First-principles data

formula  symmetry  system  theory  remark  result  experiment
Sn2Ge2SSe3  Pm, #6  -  DFT (LDA)  doubtful: it includes the strain energy of another functional's geometry  formation energy -0.33 eV/atom  -
tetragonal perovskite BaTiO3  -  at 2.5 GPa  DFT-PBE  -  lowest optical phonon at the zone centre (negative if imaginary) -130.2 cm⁻¹  -
Sc4AlN5  Immm  +1.5% biaxial strain in the (001) plane  DFT-PBEsol  -  volume 10.9 Å³/atom  -
Ag2ZnGeS4  I-4  -0.75% biaxial strain in the (001) plane  HSE06@PBE  -  computed band gap 2.09 eV  unstrained Ag2ZnGeS4 (tetragonal, I-42m): band gap = 2.5 eV
Ru2CuNi  P2/m, #10  at 5 GPa  DFT-PBEsol  -  density of states within about 0.2 eV of the Fermi level 1.225 states/eV per atom; mean Fermi velocity 3.446 10⁵ m/s  -
Sn2CGe  P-4m2, #115  at 4 GPa  PET-OMat-S (machine-learned potential)  -  volume 21.5 Å³/atom  -
TaNbN2  P-6  -  DFT-PBEsol  -  formation energy -1.37 eV/atom  -
GaNbO4  C2/m, #12  +1.5% biaxial strain in the (010) plane  DFT-PBEsol  -  computed smallest direct gap 3.845 eV  -